## La3TlH [Pm-3m]
DFT (r2SCAN) results
largest site-resolved magnetic moment: 0.20 μB
μ0M: 0.19 T
modulus of the electron spin polarization P(EF): 24 %
energy by which FM order is favored over the best competing order: 33 meV per magnetic atom

## IrBe3 [C2/m]
DFT (r2SCAN) results
ρ_calc: 9.55 g/cm³
formation energy with respect to competing phases: -13 meV/atom
atomization energy per atom: 5.17 eV atom⁻¹
DOS at the Fermi level: 0.04 per eV per atom

## Ta2BC [Cmcm]
DFT (r2SCAN) results
enthalpy of formation: -0.74 eV atom⁻¹

## PbZnS2 [Pnma]
DFT (r2SCAN) results
net magnetic moment μ: 0.00 μ_B/atom

## PdAuAl4 [R-3m]
DFT (r2SCAN) results
volume per atom: 17.6 Å3/atom

## LuAgTe2 [P3m1]
r2SCAN+rVV10 results
ρ_calc: 7.31 g/cm³
formation energy with respect to competing phases: 39 meV/atom
atomization energy per atom: 4.13 eV atom⁻¹
observed: density = 8.06 g/cm³ (trigonal, CuScS2 type, X-ray)

## Nb13Pt3 [Fm-3]
DFT (r2SCAN) results
ρ_calc: 10.60 g/cm³
formation energy with respect to competing phases: -28 meV/atom
atomization energy per atom: 6.66 eV atom⁻¹
DOS at the Fermi level: 0.80 per eV per atom

## Rb2GeIBr3 [Cm]
r2SCAN, of the electrons alone, at long wavelengths results
double refraction: 0.393
optical refractive index: 2.169